Computed values

gas-phase reaction cyclo[C(O)CH2CHCHCHCHCHCH] → cyclo[C(O)CHCHCHCHCHCHCH] + H
functional: optB88-vdW//PBE0-D3(BJ)
remark: a species has a lower, rearranged form
reaction enthalpy at 298 K: 346.1 kJ/mol

S on Si sites at the (211) twin boundary in C11b WSi2, one solute per 0.85 nm² of GB, occupying the Si site that is most compressed
functional: r2SCAN meta-GGA
remark: not checked against measurements
segregation energy from a substitutional site in bulk WSi2 (negative if bound): -1.05 eV

amorphous multicomponent oxide with In, Ga and Zn cations in a mole ratio of 2:1:1, Ga atom (bonded to 4 O; 3.52 Å from the defect) at interstitial H (charge +1; as a hydroxyl; nearest metals Ga at 2.3 Å, In at 2.4 Å, Ga at 2.5 Å, Ga at 2.8 Å and In at 3.0 Å)
functional: r2SCAN meta-GGA
remark: such values missed their lab check; a learned potential made the glass
quadrupole coupling C_Q of ⁷¹Ga: -20.2 MHz
field-gradient asymmetry η: 0.53

TiN(001)/m-HfO2(010)/TiN(001) stack with 3.7 extra O atoms per nm², O atom (bonded to 2 Hf at 1.98 to 2.00 Å and 1 La at 2.21 Å; bonded to the added La; 2.4 Å into the monoclinic HfO2(010) from the electrode's outer plane) at La on Ti's site (0.5 Å outside the electrode's outer plane) in a stack
functional: r²SCAN ΔSCF
remark: atoms' shifts narrowly missed their lab check; one small model of the interface; the shift's zero is unsure by a few tenths of an eV
core-level O 1s binding-energy shift (relative to the mean line 3 to 5.5 Å from the metal in the monoclinic HfO2(010) without the defect): -0.45 eV

gaseous Ge(thd)2, thd: 2,2,6,6-tetramethyl-3,5-heptanedionato
functional: PBE0-D3(BJ)
dipole moment: 3.54 D
HOMO energy: -6.44 eV
computed HOMO-LUMO gap: 5.17 eV
zero-point energy: 1482.3 kJ/mol
standard entropy at 298 K: 826 J/(mol K)
harmonic wavenumber of the strongest infrared band: 1566 cm-1

dissociation of adsorbed CH3O into adsorbed HCHO and H on Cu(111)
functional: RPBE//rev-vdW-DF2
activation barrier from the adsorbed reactant: 1.25 eV

GeCl4 on hydroxylated anatase TiO2(001) with 4.7 terminal OH per nm², molecularly adsorbed at 0.78 per nm²
functional: r²SCAN+rVV10
remark: not checked against measurements; the real surface's reconstruction is left out
adsorption energy (negative if bound): -0.50 eV

bare Rh(111), S atom (bonded to 2 H, and to 2 Rh of the surface) of intact adsorbed H2S, coverage 1.01 per nm²
functional: r²SCAN+rVV10
remark: at best metastable, as a reacted form is lower
bond length S-H: 1.36 Å
bond length S-Rh (to the surface): 2.25 Å
height above the adsorbate-free surface's top heavy atom: 1.9 Å

antiparallel SnSe2 homobilayer with the stacking sequence AbC AcB, layers pressed together at 1 GPa, registry given from bottom to top, anions as capital letters
functional: rev-vdW-DF2
remark: not checked against measurements
electrostatic potential step (vacuum above minus below): 39.1 mV
interlayer shear mode of rigid layers: 22.4 cm-1
interlayer breathing mode of rigid layers: 33.9 cm-1
mean electrostatic potential at the upper layer's atoms minus the lower's: 44.5 mV

C (Fd-3m), Si on C's site, neutral, 1e20 defects/cm³
functional: PBEsol (partly with r²SCAN force constants) + T-matrix and Boltzmann transport
remark: the same calculation in r2SCAN missed its lab check
lattice thermal conductivity at 200 K: 1980 W/(m K)
lattice thermal conductivity at 400 K: 681 W/(m K)
lattice thermal conductivity at 600 K: 513 W/(m K)

gaseous SbF3⁺, doublet, cation of: antimony trifluoride
functional: ωB97X-D3(BJ)
harmonic wavenumber (mode 1 of 6 in ascending order): 171 cm-1
harmonic wavenumber (mode 2 of 6 in ascending order): 176 cm-1
harmonic wavenumber (mode 3 of 6 in ascending order): 203 cm-1
harmonic wavenumber (mode 4 of 6 in ascending order): 705 cm-1
harmonic wavenumber (mode 5 of 6 in ascending order): 724 cm-1
harmonic wavenumber (mode 6 of 6 in ascending order): 725 cm-1

hexagonal La2O3 (P-3m1), C_O, charge -1, spin 1/2, on the O site with 6 La at a mean 2.73 Å, about D3d symmetry, nucleus: O with 4 La at 2.35 to 2.48 Å, 4.6 Å from the atom with the most spin, mean of 6 alike
functional: DD-PBE0 on HSE06 geometries
isotropic ¹⁷O hyperfine coupling a: 0.36 MHz
axial ¹⁷O hyperfine coupling b (A∥ = a + 2b): -0.14 MHz
quadrupole coupling eQVzz/h of ¹⁷O: -0.56 MHz
net spin on the atom (in its Voronoi cell): 0.000 electrons

CO adlayer on Al-terminated RuAl(100), supercell area of 1.07 nm²
functional: optB88-vdW//rev-vdW-DF2
remark: not checked against measurements; lies above a mixture of thinner and denser layers in rev-vdW-DF2
mean adsorption energy per adsorbate (negative if bound) (1.9 per nm²): -0.78 eV

MgCl2(10-14), reaction Mg(NH2)2* → Mg vacancy + Mg(NH2)2(g) at a top Mg atom (originally bonded to 5 Cl), 1.56 nm² cell
functional: RPBE//r²SCAN+rVV10
remark: not checked against measurements
desorption energy of the etch product: 3.05 eV

diamond cubic Si (Fd-3m), Ta_Si, charge 0, spin 1/2, about D2d symmetry, nucleus: Si with 3 Si at 2.35 Å and 1 Ta at 2.51 Å, 2.51 Å from the atom with the most spin, mean of 4 alike
functional: HSE06 hybrid DFT
remark: the isotropic part lacks core polarization
principal ²⁹Si hyperfine value (smallest in size): 27.9 MHz
principal ²⁹Si hyperfine value (middle in size): 29.0 MHz
principal ²⁹Si hyperfine value (largest in size): 31.4 MHz

reaction Ru(chd)(CO)3* + O* → Ru(cyclo[CH2CHCHCHCHCH])(CO)3* + OH* on Ru(10-11), chd: 1,3-cyclohexadiene
functional: rev-vdW-DF2
remark: a lower path, on which other bonds change too, may exist
C-H distance in the transition state (breaking bond): 1.53 Å
H-O distance in the transition state (forming bond): 1.15 Å
magnitude of the transition state's imaginary frequency (rigid slab): 1148 cm-1
net Bader charge on the adsorbate in the transition state: -1.99 e
zero-point correction to the forward barrier: -0.16 eV

vacancy-compensated Mg-doped Pca2₁ HfO2, Mg on 3.12% of cation sites and vacancies on 1.56% of O sites, (111) film, -2% biaxial strain, one Hf31MgO63 SQS, lowest-barrier unconstrained switching path found, 32 f.u.
functional: r²SCAN+rVV10
volume per cation site (at the transition state): 32.66 Å³
computed band gap (at the transition state): 4.30 eV

La-doped wurtzite Al0.67Sc0.33N with La on 8.33% of cation sites, (0001)-oriented film at +1% biaxial strain, single Al28Sc16La4N48 special quasirandom structure, monodomain
functional: r2SCAN meta-GGA
remark: not checked against measurements
elastic constant C11: 247 GPa
elastic constant C12: 129 GPa
elastic constant C13: 118 GPa
elastic constant C33: 197 GPa
elastic constant C44: 87 GPa

Zr5AgSb3 (P63/mcm), r2SCAN-relaxed structure
functional: r²SCAN + Boltzmann transport with a constant mean free path
remark: not checked against measurements
transverse orbital magnetoresistance Δρ/ρ (averaged over three axes, with field times mean free path at 100 T nm): 3.2 %
transverse orbital magnetoresistance Δρ/ρ (averaged over three axes, with field times mean free path at 1000 T nm): 66 %
longitudinal orbital magnetoresistance Δρ/ρ (averaged over three axes, with field times mean free path at 100 T nm): 1.4 %
longitudinal orbital magnetoresistance Δρ/ρ (averaged over three axes, with field times mean free path at 1000 T nm): 22 %

H-terminated Si(001)-(2×1) apart from the reaction site, with one C atom in the nearest equivalent top-layer site not bonded to the reaction site, reaction Ge2H6(g) → GeH3* + GeH3* (dissociative adsorption) at the two atoms of one dimer (bare Si and bare Si), 2.36 nm² supercell
functional: HSE06-D3(BJ)//r²SCAN+rVV10 with a ωB97M-V cluster correction
remark: not checked against measurements; other bonds change too; the product isn't quite the equation's
reaction energy (from the separated reactants to the product): -1.54 eV

amorphous WO3, OH coverage 4.1 nm⁻² (native WOx model), inhibitor layer of bis(dimethylamino)dimethylsilane (bound by SiMe2(NMe2)2 + 2 H* → SiC4H13N* + C2H7N), surface cell area 1.46 nm²
functional: HSE06-D3(BJ)//r²SCAN+rVV10
remark: r2SCAN+rVV10 missed its lab check on layers' densities and losses; one patch of a glass that a learned potential made; the first product reacted further
saturation coverage (until sites run out or further molecules gain over 1.1 eV less than the first): 1.4 molecules per nm²

Nb (Im-3m), (110) surface plane, no reconstruction
functional: LDA on rescaled PBEsol geometries
remark: not checked against measurements
surface energy: 2.38 J/m2
measured: Nb (Im-3m): mean surface energy 2.21 J/m² (at melting point, in vacuum, zero creep)

amorphous multicomponent oxide with In, Ga and Zn cations in a mole ratio of 3:2:1, O atom (neighbours Ga at 1.82 Å (which has 4 O), Ga at 1.93 Å (4 O), In at 2.08 Å (5 O); 2.7 Å from the defect) at an O vacancy (charge +2; the missing O was bonded to 2 In and 1 Ga; nearest metals In at 2.0 Å, In at 2.4 Å, Ga at 2.6 Å, Ga at 3.0 Å and Ga at 3.4 Å)
functional: r2SCAN meta-GGA
remark: such values missed their lab check; a learned potential made the glass
quadrupole coupling C_Q of ¹⁷O: 5.36 MHz
field-gradient asymmetry η: 0.25

WF4(NH2)⁻ + F dissociation channel of electron attachment to an isolated WF5(NH2) molecule
functional: PBE0-D3(BJ)//ωB97X-D3(BJ)
remark: not checked against measurements
thermochemical threshold energy at 0 K: 2.92 eV